Calculated properties

| Formula | Space group | System | Theory | Remark | Result |
|---|---|---|---|---|---|
| monoclinic InGaZnO4 (IGZO) | #10 | vacancy–Li complex (V_In–Li_Zn), with an ordered cation distribution, In sublattice site surrounded by 6 O at 2.19 Å on average, net spin moment 1 μB when the charge is -1 and 2 μB when it is -2, in a metastable geometry when it is -1 | DD-r2SCAN + one-dimensional multiphonon theory with HSE06 coupling | may be a broken-symmetry spin state; one charge is never the lowest (negative U); the carrier's state changes on the way, so the curve is extrapolated; the carrier changes its orbital on the way; from an extrapolated curve; such values missed their lab check badly, and real capture can be far faster | direct multiphonon-emission cross section for conduction-band electron capture at 300 K, q = -1 1.1e-20 cm² |
| cubic MgO (magnesium oxide) | #225 | Ga-on-Mg substitution (Ga_Mg), net spin moment: 1 μB for charge 0, 0 μB for charge -1 | r2SCAN + one-dimensional multiphonon theory with HSE06 coupling | one charge is never the lowest (negative U); near or past the s-wave limit, so it only shows fast capture; such values missed their lab check badly, and real capture can be far faster | direct multiphonon-emission cross section for conduction-band electron capture at 300 K, q = 0 1.3e-13 cm² |
| 3C-SiC | F-43m | Mg on Si's site, net spin 3 μB at charge +1 and 2 μB at charge 0 | r2SCAN + one-dimensional multiphonon theory with HSE06 coupling | such values missed their lab check badly, and real capture can be far faster | direct NMP hole capture cross section, 300 K, charge state 0 4.9e-15 cm² |
| bixbyite indium(III) oxide | - | H–Zn complex (H_i–Zn_In), In site type: 6 × O at mean 2.19 Å, spin polarization 1 μB at q = +1 and 0 μB at q = 0, metastable minimum used for q = 0 | DD-r2SCAN + one-dimensional multiphonon theory with HSE06 coupling | the carrier changes its orbital on the way; other routes probably dominate; such values missed their lab check badly, and real capture can be far faster | direct multiphonon-emission cross section for conduction-band electron capture at 300 K, q = +1 8e-19 cm² |
| wurtzite BeO | P63mc | F on O's site, net spin 1 μB at charge -2 and 0 μB at charge -3, in a metastable form at charge -2 | HSE06 + one-dimensional multiphonon theory | it has rearranged away from the named sites; one charge is never the lowest (negative U); one vibration describes it poorly; the repulsion is overstated; depends on where the coupling is taken; such values missed their lab check badly, and real capture can be far faster | direct multiphonon-emission cross section for conduction-band electron capture at 300 K, q = -2 8e-22 cm²; direct multiphonon-emission cross section for conduction-band electron capture at 150 K, q = -2 3.1e-24 cm²; direct multiphonon-emission cross section for conduction-band electron capture at 450 K, q = -2 1.4e-20 cm²; nonradiative electron capture coefficient at 300 K, direct multiphonon emission, for a center initially in charge state -2 1.2e-14 cm³/s; apparent activation energy for thermally activated electron capture, from σn(T) near 300 K, capture at charge -2 0.19 eV |
| zinc-blende gallium arsenide | #216 | interstitial Ta atom (Ta_i), net spin moment: 2 μB for charge +1, 1 μB for charge 0 | DD-r2SCAN + one-dimensional multiphonon theory with HSE06 coupling | the carrier changes its orbital on the way; other routes probably dominate; depends on where the coupling is taken; such values missed their lab check badly, and real capture can be far faster | direct multiphonon-emission cross section for conduction-band electron capture at 300 K, q = +1 9.7e-18 cm² |
| low quartz (silica) | - | H–C complex (H_i–C_Si), total spin moment of 0 μB in the +1 charge state and 1 μB in the 0 charge state, with a metastable structure in the +1 charge state | HISS + one-dimensional multiphonon theory with HSE06 coupling | it has rearranged away from the named sites; one charge is never the lowest (negative U); one vibration describes it poorly; such values missed their lab check badly, and real capture can be far faster | direct NMP hole capture cross section, 300 K, charge state 0 3.9e-24 cm² |
| monoclinic HfO2 | P21/c | C on O's site next to La on Hf's site, on the O site with 4 Hf neighbours at a mean 2.20 Å, net spin 1 μB at charge -2 and 0 μB at charge -3, in a metastable form at charge -3 | HISS + one-dimensional multiphonon theory with HSE06 coupling | the pair isn't bound at some charges; such values missed their lab check badly, and real capture can be far faster | direct multiphonon-emission cross section for conduction-band electron capture at 300 K, q = -2 4.6e-21 cm² |